Calculated properties

- Sc-substituted wurtzite AlN (29.2% cation-site substitution), zero external stress, random alloy modelled by one Al34Sc14N48 SQS, no domain walls: DFT-r2SCAN piezoelectric coefficient e33 2.23 C/m2, piezoelectric coefficient e31 -0.70 C/m2, piezoelectric coefficient e15 -0.25 C/m2, piezoelectric modulus e31,f of a laterally clamped film -1.92 C/m2
- tetragonal tungsten disilicide in I4/mmm, tungsten antisite on the silicon site: PBEsol + defect scattering theory (remark: not checked against measurements; only the initial slope, as a whole at.% may add far less; may not be converged with the cell's size; spin-orbit coupling would change it) direction-averaged residual resistivity per atomic percent in the dilute limit 55.6 μΩ cm per at.%
- α-cristobalite SiO2(101) with 4.9 single silanols per nm², reaction O-Hf(NEtMe)3* + H → O-Hf(NEtMe)2* + HNEtMe (ligand's removal by a hydrogen atom; following O-H* + Hf(NEtMe)4 → O-Hf(NEtMe)3* + HNEtMe; the grafted Hf is bonded to one O and one OH of the surface), 1.63 nm² cell: rev-vdW-DF2//r2SCAN+rVV10 (remark: not checked against measurements) ΔE_rxn from the separated reactants to the separated products 0.01 eV
- Be + Nb system (two neutral atoms in free space), lowest-lying state found, measured from the free-atom dissociation limit: scalar-relativistic MP2 (remark: not checked against measurements) pair potential V(r) at r = 0.35 Å 1008.3 eV, pair potential V(r) at r = 0.4 Å 714.8 eV, pair potential V(r) at r = 0.45 Å 517.3 eV, pair potential V(r) at r = 0.5 Å 382.6 eV, pair potential V(r) at r = 0.6 Å 222.4 eV, pair potential V(r) at r = 0.7 Å 136.4 eV
- tetragonal PdGa5 in I4/mcm, r2SCAN-optimized geometry: DFT-r2SCAN ρ₀λ product along a (constant mean free path approximation) 29.5 ×10⁻¹⁶ Ω m², (ρ₀λ)_c, constant mean free path 10.9 ×10⁻¹⁶ Ω m², resistivity × mean free path (constant MFP, based on direction-averaged conductivity) 18.8 ×10⁻¹⁶ Ω m²
- an O vacancy near the interface of amorphous HfO2 on amorphous In3GaZn2O8, 0.5 Å into the amorphous In3GaZn2O8 from interface 1, at a site bonded to 1 Ga + 1 Hf + 1 Zn: DFT-HSE06 (remark: one site in one model) spin-only total magnetic moment of the supercell, charge state 0 0.00 Bohr magnetons, smallest Ga-Zn spacing across the vacancy for defect charge 0 2.48 Å
- bare TiN(100), 0.71 nm² cell: RPBE//r2SCAN+rVV10 WF 2.63 eV
- underdense amorphous InGaZnO4 of density 4.75 g/cm³, In atom (neighbours O at 2.01, 2.02, 2.16 and 2.63 Å; nearest metal Ga at 2.81 Å; 2.08 Å from the defect) at an O vacancy (charge +1; the missing O was bonded to 2 In and 1 Ga; nearest metals Ga at 1.8 Å, In at 2.1 Å, Zn at 3.3 Å, In at 3.5 Å and In at 3.7 Å): DFT-r2SCAN (remark: not checked against measurements; a learned potential made the glass; this method's Ga and In couplings were 30 to 70% too small in two measured radicals; the isotropic part lacks core polarization; this form is never the stable one in HSE06) isotropic hyperfine constant A_iso of ¹¹⁵In 1276 MHz, weakest principal hyperfine coupling to the indium-115 nucleus 1207 MHz, principal hyperfine parameter A_ii of ¹¹⁵In (second largest in magnitude) 1212 MHz, principal ¹¹⁵In hyperfine coupling constant of greatest magnitude 1409 MHz
- NH2/NH-terminated amorphous Si3N4 (4.3 NH2/nm², 4.3 NH/nm²), reaction N-H* + MoOF4 → N-MoOF3* + HF, 1.16 nm² supercell: r2SCAN+rVV10 (remark: not checked against measurements; its edge-sharing tetrahedra may be unusually reactive; one patch of a glass that a learned potential made; the slab has a lower form) energy of the adsorbed products relative to the separated reactants -0.92 eV, ΔE_rxn (separated reactants → separated products) -0.35 eV, annealed-surface reaction energy, separated reactants to separated products -0.56 eV, gaseous product desorption energy 0.57 eV
- gas-phase protolysis Ir(C2H4)2Cp + HCl → Ir(C2H4)2Cl + CpH: r2SCAN-D4//ωB97X-D3(BJ) (remark: the same calculation in ωB97M-V missed its lab check on transition metals' reaction enthalpies) Δ_rH(298 K) 103.2 kJ/mol
- clean Ni(100) surface after uptake of 12.5 S atoms/nm², removal of one surface atom as Ni(g), 0.96 nm² surface cell: RPBE//r2SCAN+rVV10 (remark: not checked against measurements; a rebuilt layer, which a real surface needn't reach; an upper bound; its electronic state is in doubt; this coverage is unstable against its neighbours, or a lower structure was missed) E_rem, lowest value among the sites found, any ligands sourced from the surface 4.52 eV
- HfO2, tetragonal, S.G. P42/nmc, 12.5% of cation sites occupied by Ti, unstressed, disorder represented by a single Hf28Ti4O64 quasirandom cell: HSE06 on r2SCAN+rVV10 geometries (remark: not checked against measurements; the tetragonal cell is distorted, and is tetragonal only on average) calculated electronic band gap (counting any defect levels) 4.91 eV